First-principles data

Sr$_{2}$AlGeP in P2$_{1}$/m / r²SCAN+rVV10 with HSE06 band edges / p-type pinning level above the valence band edge: -0.10 eV / n-type pinning energy below the conduction band minimum: -0.67 eV
lead titanium oxide PbTi$_{2}$O$_{6}$ in C2/m / r²SCAN with HSE06 band edges (remark: only lower bounds) / p-type pinning level above the valence band edge: 1.34 eV / n-type pinning energy below the conduction band minimum: -0.43 eV
ordered GaAs$_{0.25}$P$_{0.75}$ in P$\bar{4}$3m / r²SCAN with HSE06 band edges / p-type pinning level above the valence band edge: -0.71 eV / n-type pinning energy below the conduction band minimum: -0.24 eV
YScO2Se in P21/m / r²SCAN with HSE06 band edges / p-type pinning level above the valence band edge: 0.32 eV / n-type pinning energy below the conduction band minimum: -0.26 eV
CaFe2O4-type strontium indium oxide / r²SCAN with HSE06 band edges / p-type pinning level above the valence band edge: 0.86 eV / n-type pinning energy below the conduction band minimum: -0.51 eV
cesium praseodymium sulfide CsPrS$_{2}$ in R$\bar{3}$m / r²SCAN+rVV10 with HSE06 band edges / p-type pinning level above the valence band edge: 0.10 eV / n-type pinning energy below the conduction band minimum: -0.86 eV
Ga7AlAs8 in F-43m / r²SCAN with HSE06 band edges / p-type pinning level above the valence band edge: -0.66 eV / n-type pinning energy below the conduction band minimum: -0.31 eV
MgTiIrAl intermetallic in F$\bar{4}$3m / r²SCAN with HSE06 band edges / p-type pinning level above the valence band edge: 0.30 eV / n-type pinning energy below the conduction band minimum: 1.09 eV
kesterite Cu$_{2}$BeSnSe$_{4}$ / r²SCAN with HSE06 band edges / p-type pinning level above the valence band edge: 0.04 eV / n-type pinning energy below the conduction band minimum: 0.39 eV
Zn$_{3}$Se$_{2}$S in Cc / r²SCAN with HSE06 band edges / p-type pinning level above the valence band edge: -0.41 eV / n-type pinning energy below the conduction band minimum: -0.06 eV
potassium gold sulfide KAuS$_{5}$ in Ibam / r²SCAN with HSE06 band edges / p-type pinning level above the valence band edge: 0.09 eV
magnesium mercury zinc sulfide MgHgZn$_{2}$S$_{4}$ in I$\bar{4}$2m / r²SCAN with HSE06 band edges / p-type pinning level above the valence band edge: 0.15 eV / n-type pinning energy below the conduction band minimum: 0.29 eV
indium(III) formate in P6$_{3}$ / r²SCAN+rVV10 with HSE06 band edges (remark: only lower bounds) / p-type pinning level above the valence band edge: 2.15 eV
Ti$_{3}$GeO$_{8}$ in C222 / r²SCAN with HSE06 band edges (remark: only lower bounds) / p-type pinning level above the valence band edge: 1.81 eV / n-type pinning energy below the conduction band minimum: 0.02 eV
zinc gallium oxide in Imma / r²SCAN with HSE06 band edges / p-type pinning level above the valence band edge: 2.00 eV / n-type pinning energy below the conduction band minimum: -0.02 eV
CuGa$_{2}$AsSe$_{2}$ in I$\bar{4}$m2 / r²SCAN with HSE06 band edges / p-type pinning level above the valence band edge: -0.14 eV / n-type pinning energy below the conduction band minimum: 0.00 eV
strontium scandium oxide Sr$_{3}$Sc$_{2}$O$_{6}$ in I4/mmm / r²SCAN with HSE06 band edges (remark: only lower bounds) / p-type pinning level above the valence band edge: 0.43 eV / n-type pinning energy below the conduction band minimum: -0.08 eV
Ga2TeSe4 in I4/m / r²SCAN+rVV10 with HSE06 band edges / p-type pinning level above the valence band edge: 0.33 eV / n-type pinning energy below the conduction band minimum: 0.92 eV
BaMgTe2O7 in Ama2 / r²SCAN with HSE06 band edges (remark: only lower bounds) / p-type pinning level above the valence band edge: 1.45 eV / n-type pinning energy below the conduction band minimum: 0.14 eV
scandium tungsten oxide Sc$_{2}$WO$_{6}$ in P4$_{2}$/mnm / r²SCAN with HSE06 band edges (remark: only lower bounds) / p-type pinning level above the valence band edge: 1.75 eV / n-type pinning energy below the conduction band minimum: 0.44 eV
divanadium pentoxide in Pnma / r²SCAN+rVV10 with HSE06 band edges (remark: only lower bounds) / p-type pinning level above the valence band edge: 2.00 eV / n-type pinning energy below the conduction band minimum: -0.34 eV
PdB2O4 in I-42d / r²SCAN with HSE06 band edges / p-type pinning level above the valence band edge: -0.24 eV
HgZn2Se3 in Cc / r²SCAN+rVV10 with HSE06 band edges / p-type pinning level above the valence band edge: -0.29 eV / n-type pinning energy below the conduction band minimum: -0.10 eV
AgI$_{3}$O$_{8}$ in Pnc2 / r²SCAN with HSE06 band edges (remark: only lower bounds) / p-type pinning level above the valence band edge: 0.65 eV
Cd(CH$_{4}$N$_{2}$S)$_{2}$(SCN)$_{2}$·2H$_{2}$O in P$\bar{1}$ / r²SCAN+rVV10 with HSE06 band edges (remark: only lower bounds) / p-type pinning level above the valence band edge: 1.30 eV
ZnIn2TeSe3 in P1 / r²SCAN+rVV10 with HSE06 band edges / p-type pinning level above the valence band edge: 0.70 eV / n-type pinning energy below the conduction band minimum: 0.14 eV
IrSbS in Pbca / r²SCAN with HSE06 band edges / p-type pinning level above the valence band edge: -0.48 eV / n-type pinning energy below the conduction band minimum: -0.37 eV
sodium tantalum oxide NaTa$_{3}$O$_{8}$ in Ibam / r²SCAN with HSE06 band edges / p-type pinning level above the valence band edge: 1.69 eV / n-type pinning energy below the conduction band minimum: 0.14 eV
lithium hexafluoroarsenate(V) in R$\bar{3}$ / r²SCAN with HSE06 band edges (remark: only lower bounds) / p-type pinning level above the valence band edge: 0.76 eV / n-type pinning energy below the conduction band minimum: 1.91 eV
Pr2(HPO3)3·H2O in P21/c / r²SCAN with HSE06 band edges (remark: only lower bounds) / p-type pinning level above the valence band edge: 2.99 eV / n-type pinning energy below the conduction band minimum: 2.64 eV
NaVO$_{2}$F$_{2}$ in P2$_{1}$ / r²SCAN with HSE06 band edges / p-type pinning level above the valence band edge: 2.51 eV
barium indium oxide BaIn$_{2}$O$_{4}$ in P2$_{1}$/c / r²SCAN with HSE06 band edges / p-type pinning level above the valence band edge: 0.95 eV / n-type pinning energy below the conduction band minimum: -0.81 eV